| compound | symmetry | theory | remark | enthalpy of mixing ΔH_mix from the R-3m end members Bi2Se2Te and Bi2S2Te [meV per atom] |
|---|---|---|---|---|
| Bi6Se4S2Te3 | Cm | DFT-LDA | doubtful: it includes the strain energy of another functional's geometry | 0.259 |